First-principles data

Formula & Space group & Functional & Result \\
\hline
Ni$_{2}$FeGa & P4/mmm & r2SCAN & states at the Fermi level 0.39 per eV per atom \\
Ta$_{2}$VRu$_{3}$ & Pmma & r2SCAN & net moment 0.0 μB per atom \\
dolomite-type BaTi(BO3)2 & R-3 & r2SCAN & shear modulus 47.4 GPa; Young's modulus 124 GPa; Poisson ratio 0.31; density 4.18 g/cm³; hydrostatic bulk modulus 86.0 GPa; universal anisotropy index 4.3 \\
CaY$_{3}$ & P-6m2 & r2SCAN & plasma frequency 1.70 eV; rms Fermi velocity 2.39 ×10⁵ m/s; resistivity times mean free path 42.9 ×10⁻¹⁶ Ω m²; lowest plasma frequency 0.88 eV; highest plasma frequency 1.99 eV; resistivity times mean free path along best axis 32.1 ×10⁻¹⁶ Ω m² \\
Y3In5 & Cmmm & r2SCAN & colour CIELAB (L*) 80; colour CIELAB (a*) 0.00; colour CIELAB (b*) 0.00; colour CIELAB (C*) 1 \\
CsYSnI$_{6}$ & P312 & r2SCAN+rVV10 & energy above hull 44 meV/atom; cohesive energy 3.19 eV/atom; density 4.12 g/cm³; formation energy with spin-orbit coupling -1.253 eV/atom \\
Bi(AsF$_{6}$)F$_{2}$ & P2$_{1}$/m & r2SCAN+rVV10 & volume 14 Å³ per atom \\
LaRhIrGe2 & P4/nmm & r2SCAN & states at Fermi level with spin-orbit coupling 0.55 per eV per atom \\
ScAuGa & P-62m & r2SCAN & elastic constant (C11) 204 GPa; elastic constant (C12) 75.7 GPa; elastic constant (C13) 88.0 GPa; elastic constant (C33) 141 GPa; elastic constant (C44) 75.7 GPa \\
La3Zn9Al2 & Immm & r2SCAN & absorption of a small sphere in water (400 to 700 nm) 13 μm²/μm³; absorption of a small sphere in water (700 to 1350 nm) 4.3 μm²/μm³ \\
Ag$_{5}$Ga$_{4}$ & Immm & r2SCAN & colour CIELAB (L*) 92; colour CIELAB (a*) -1; colour CIELAB (b*) 2; colour CIELAB (C*) 2 \\
KNaBe2F6 & C2/c & r2SCAN & elastic constant (C46) -3.1 GPa \\
La$_{2}$Pd$_{2}$Ge & C2/c & r2SCAN & elastic constant (C46) 2.7 GPa \\
CsPb$_{2}$NpCl$_{8}$ & P-1 & r2SCAN+U & volume 34 Å³ per atom \\
Ti$_{3}$Pt$_{4}$ & R-3 & r2SCAN & electrons per atom (filled shells, Ti 3d) 2.8; band centre from the Fermi level (filled shells, Ti 3d) -2.71 eV; electrons per atom (filled shells, Pt 5d) 8.9; band centre from the Fermi level (filled shells, Pt 5d) -4.08 eV \\
Ca$_{2}$YIrO$_{6}$ & P2$_{1}$/c & r2SCAN & nearest neighbours (Ir–O) 1.96 Å; nearest neighbours (Y–O) 2.21 Å; nearest neighbours (Ca–O) 2.35 Å \\
CaYAgTe$_{2}$Se & Cmcm & r2SCAN+rVV10 & electron density of states mass 0.73 m_e; effective density of conduction states at 300 K 1.6e+19 per cm³; distance to the next conduction band 0.17 eV; hole mass 0.59 m_e; hole density of states mass 0.58 m_e; effective density of valence states at 300 K 1.1e+19 per cm³ \\
Fr$_{2}$LiPS$_{4}$ & Fddd & r2SCAN+rVV10 & mean Bader charge (Fr) 0.84 e; mean Bader charge (Li) 0.87 e; mean Bader charge (P) 1.56 e; mean Bader charge (S) -1.03 e \\
Ca$_{2}$MgPt$_{2}$ & Immm & r2SCAN & plasma frequency 4.91 eV; rms Fermi velocity 6.95 ×10⁵ m/s; resistivity times mean free path 15.2 ×10⁻¹⁶ Ω m²; lowest plasma frequency 4.14 eV; highest plasma frequency 5.37 eV; resistivity times mean free path along best axis 13.1 ×10⁻¹⁶ Ω m² \\
HfTiGe & I4/mmm & r2SCAN & field gradient Vzz (Hf) -13.8 ×10²¹ V/m²; field gradient's asymmetry (Hf) 0.00; quadrupole coupling size (Hf) 1124 MHz; highest NQR line (Hf) 241 MHz; field gradient Vzz (Ti) 1.75 ×10²¹ V/m²; field gradient's asymmetry (Ti) 0.30 \\
Co6Ge2C & P4/mmm & r2SCAN & reflectance (450 nm) 50 %; reflectance (550 nm) 53 %; reflectance (633 nm) 54 %; reflectance (650 nm) 54 % \\
Co2SeS & P2 & r2SCAN+rVV10 & plasma frequency 1.86 eV; rms Fermi velocity 2.25 ×10⁵ m/s; resistivity times mean free path 32.9 ×10⁻¹⁶ Ω m²; lowest plasma frequency 1.35 eV; highest plasma frequency 2.21 eV; resistivity times mean free path along best axis 23.6 ×10⁻¹⁶ Ω m² \\
Re2O5(SO4)2 & Pba2 & r2SCAN+rVV10 shifted to the HSE06 gap & refractive index at long wavelengths 1.94; electronic permittivity 3.78; refractive index at 589 nm 2.01; birefringence at long wavelengths 0.123; birefringence at 589 nm 0.142; Abbe number 20 \\
CsKIrF$_{6}$ & P312 & r2SCAN & quadrupole coupling size (K) 3.59 MHz; highest NQR line (K) 1.79 MHz; field gradient Vzz (F) 16.6 ×10²¹ V/m²; field gradient's asymmetry (F) 0.23 \\